Calculated properties

When O<sub>6</sub>Ta<sub>2</sub>Zn (space group No. 5) is calculated with r2SCAN meta-GGA, the calculated energy band gap is 4.30 eV. When O6Ta2Zn (Pbcn) is measured, the band gap is 4.36 eV. When a neutral native Se interstitial (Se<sub>i</sub>) in K<sub>2</sub>Se<sub>4</sub>SnZr (space group No. 10) (32-atom supercell) is calculated with DFT (PBEsol), the total spin magnetic moment of the cell is 0.006 Bohr magnetons and the maximum spin magnetic moment on a single atom is 0.001 Bohr magnetons. When a freestanding sheet of SeTeW (space group No. 12) (2L) is calculated with rVV10, the D(E) averaged from about 0.2 eV below to about 0.2 eV above E<sub>F</sub> is 0.288 states/eV per atom. When IrLaMgSi<sub>2</sub>(1 0 0) surface (space group No. 119) (6.2 Å thick layer) is calculated with r2SCAN meta-GGA, the average nearest-neighbour interatomic distance is 2.607 angstrom, the slab thickness d between the centres of the outermost atoms is 4.645 angstrom and the min. internuclear distance is 2.410 angstrom. We ran MACE-MPA-0 (machine-learned potential) on Mn2Ni4Zn3 (space group C2/m) and found that its G<sub>VRH</sub> is 56.51 GPa, its aggregate Young's modulus Y (VRH) is 149.8 GPa, its ν<sub>VRH</sub> is 0.325, its polycrystalline longitudinal sound velocity is 5.192 km/s, its polycrystalline transverse sound velocity is 2.643 km/s and its Θ<sub>D</sub> (elastic) is 381.6 K. We ran r2SCAN meta-GGA on artroeite (AlF<sub>3</sub>H<sub>2</sub>O<sub>2</sub>Pb) and found that its ΔH<sub>f</sub> is -2.43 eV/atom. When TaMo2 (space group P-3m1) is calculated with HSE06 hybrid DFT, the D(E) averaged from about 0.4 eV below to about 0.4 eV above E<sub>F</sub> is 0.441 states/eV per atom. When a neutral Pd vacancy (site 3 of 5) in NbPd14Ag (space group P4/mmm) (32-atom cell) is calculated with BEEF-vdW, the D(E) averaged from about 0.4 eV below to about 0.4 eV above E<sub>F</sub> is 1.099 states/eV per atom.